With DFT-HSE06, we obtain for C<sub>6</sub>H<sub>7</sub>BrO<sub>4</sub> in P2<sub>1</sub> a computed least direct gap of 5.50 eV and a computed band gap with spin-orbit coupling of 5.36 eV. With r2SCAN+U, we obtain for AsCrO<sub>6</sub>Pa in P-31c a volume of 11.6 Å³ per atom. Calculations on CaMoN<sub>2</sub>O in P1 with DFT-r2SCAN yield a volume of 12.3 Å³ per atom. Calculations on C16H24Cl6N2Pt in P-1 with r2SCAN+rVV10 yield a nearest neighbours (N–H) of 1.03 Å, a nearest neighbours (H–C) of 1.08 Å, a nearest neighbours (N–C) of 1.35 Å, a nearest neighbours (C–C) of 1.38 Å, a nearest neighbours (H–Cl) of 2.25 Å and a nearest neighbours (Pt–Cl) of 2.33 Å.